DFT results

Within PBEsol on r2SCAN+rVV10 geometries, a slab model of the orthorhombic Pca21 HfO2 (010) surface (free-standing, 6 cation layers) (polar axis c, 2×1 cell, bare, doped with 2 Gd for Hf and 1 O vacancy per 53 Å² cell, dopants in the second cation layer at the face with the higher vacuum level before doping) (remark: the same calculation in r2SCAN+rVV10 missed its lab check; includes the doped film's leaving its phase with the dopants in the middle) is found to have a segregation energy from the film's middle (negative if favorable) of 0.117 eV per Gd.

Within one-shot HSE06 on r2SCAN+rVV10 orbitals and geometries, a free-standing (-111) film of 6 cation layers cut from monoclinic (P21/c) Hf0.5Zr0.5O2 (Hf and Zr in alternate planes, with 2 H2O taken up on each face, doped with 2 Gd for Hf and 1 O vacancy per 44 Å² cell, dopants in the outermost cation layer at the face with the higher vacuum level before doping) (remark: the same calculation in r2SCAN+rVV10 missed its lab check) is found to have a segregation energy from the film's middle (negative if favorable) of -0.922 eV per Gd.

a free-standing ZrO2 slab (parent phase: monoclinic P21/c, orientation: (001), cation layers: 6) (2 × 1 lateral supercell, no passivation, Gd_Zr ×2 and V_O ×1 per 54 Å² cell, dopants in the outermost cation plane) was studied in one-shot HSE06 on r2SCAN+rVV10 orbitals and geometries (remark: the same calculation in r2SCAN+rVV10 missed its lab check; includes the doped film's leaving its phase with the dopants in the middle), where its segregation energy from the film's middle (negative if favorable) equals -0.224 eV per Gd.